First-principles data

crystal, space group, theory, remark, formation energy [eV/atom]
PtRhSr₄, C2/c, PBEsol, -, -0.4
HfPdSi2, Pmc21, LDA, doubtful: it includes the strain energy of another functional's geometry, -0.5
SrCaIn2Al2Te4Se4, P2, r²SCAN, -, -1.1
Na₂S₃SeTa₂, P3m1, PET-OMAD-S (machine-learned potential), -, -1.2